[DFT-r2SCAN] HoGaO3 (Pnma, orthorhombic) (remark: 4f levels left out): slope of Eg versus pressure = 57.5 meV/GPa, calculated bandgap volume deformation potential αV = -11.9 eV, calculated direct-gap volume deformation potential aV = -11.9 eV, bulk modulus of elasticity = 206 GPa
[DFT-r2SCAN] KLiYF5 (potassium lithium yttrium fluoride) (P21/c, monoclinic): slope of Eg versus pressure = 106 meV/GPa, calculated bandgap volume deformation potential αV = -5.76 eV, calculated direct-gap volume deformation potential aV = -5.87 eV, bulk modulus of elasticity = 54.5 GPa
[r²SCAN+U] V5O12 (P1): slope of Eg versus pressure = -30.5 meV/GPa, calculated bandgap volume deformation potential αV = 2.62 eV, calculated direct-gap volume deformation potential aV = 2.55 eV, fractional change in magnetic moment per fractional change in volume = -0.20, bulk modulus of elasticity = 85.8 GPa
[r²SCAN+U] Bi7Fe3Ti3O21 (Cm, monoclinic): slope of Eg versus pressure = -23.4 meV/GPa, calculated bandgap volume deformation potential αV = 1.83 eV, calculated direct-gap volume deformation potential aV = 1.83 eV, fractional change in magnetic moment per fractional change in volume = 0.15, bulk modulus of elasticity = 78.3 GPa
[DFT-r2SCAN] CaSiTeO6 (P312, trigonal): slope of Eg versus pressure = 40.2 meV/GPa, calculated bandgap volume deformation potential αV = -4.69 eV, calculated direct-gap volume deformation potential aV = -5.52 eV, bulk modulus of elasticity = 117 GPa
[r²SCAN+rVV10] Cs3RbNa2As2 (P3m1, trigonal): slope of Eg versus pressure = 124 meV/GPa, calculated bandgap volume deformation potential αV = -1.74 eV, calculated direct-gap volume deformation potential aV = -2.11 eV, bulk modulus of elasticity = 14.1 GPa
[DFT-r2SCAN] Ho2O2(SO4) (C2/c) (remark: 4f levels left out): slope of Eg versus pressure = 18.2 meV/GPa, calculated bandgap volume deformation potential αV = -2.54 eV, calculated direct-gap volume deformation potential aV = -2.11 eV, bulk modulus of elasticity = 139 GPa
[r²SCAN+U] Ca2ScCrO6 (P21/c, monoclinic): slope of Eg versus pressure = -9.1 meV/GPa, calculated bandgap volume deformation potential αV = 1.56 eV, calculated direct-gap volume deformation potential aV = 0.21 eV, fractional change in magnetic moment per fractional change in volume = 1.00, bulk modulus of elasticity = 171 GPa
[DFT-r2SCAN] BaMgB2O5 (C2, monoclinic): slope of Eg versus pressure = 94.1 meV/GPa, calculated bandgap volume deformation potential αV = -4.94 eV, calculated direct-gap volume deformation potential aV = -5.44 eV, bulk modulus of elasticity = 52.5 GPa
[DFT-r2SCAN] marcasite lithium superoxide (Pnnm, orthorhombic): slope of Eg versus pressure = -27.4 meV/GPa, calculated bandgap volume deformation potential αV = 1.36 eV, calculated direct-gap volume deformation potential aV = 0.85 eV, fractional change in magnetic moment per fractional change in volume = 0.92, bulk modulus of elasticity = 49.6 GPa
[r²SCAN+rVV10] C12H16AgBF4N4O2 (P-4): slope of Eg versus pressure = -34.0 meV/GPa, calculated bandgap volume deformation potential αV = 0.51 eV, calculated direct-gap volume deformation potential aV = 0.37 eV, bulk modulus of elasticity = 15.2 GPa
[r²SCAN+rVV10] ZrTiS4 (P2/m, monoclinic): slope of Eg versus pressure = -143 meV/GPa, calculated bandgap volume deformation potential αV = 4.46 eV, bulk modulus of elasticity = 31.3 GPa